Simulation summary

* a-In–Ga–Zn–O with cation ratio In:Ga:Zn = 3:1:1, O atom (bonded to 2 In and 2 Zn; 2.86 Å from the defect) at an O vacancy holding one H (charge -1; as H on metal; the missing O was bonded to 2 In and 1 Zn; nearest metals In at 1.6 Å, In at 2.1 Å, In at 2.2 Å, Zn at 2.6 Å and Zn at 3.1 Å): r2SCAN (remark: such values missed their lab check; a learned potential made the glass; it may ionize in a larger cell; metals trap two of the electrons, and in HSE06 such forms are almost never as stable as charge +1) ¹⁷O quadrupolar coupling constant C_Q -2.41 MHz, EFG asymmetry parameter η 0.62
* a-In–Ga–Zn–O with cation ratio In:Ga:Zn = 5:1:3, O atom (bonded to 3 In and 1 Zn; to 3 In without the defect; 2.52 Å from the defect) at an O vacancy (charge +2; the missing O was bonded to 3 In and 1 Zn; nearest metals Zn at 2.1 Å, In at 2.5 Å, In at 2.8 Å, In at 2.9 Å and Zn at 3.2 Å): r2SCAN (remark: such values missed their lab check; a learned potential made the glass; includes a lasting rearrangement of the glass) ¹⁷O quadrupolar coupling constant C_Q 3.32 MHz, EFG asymmetry parameter η 0.74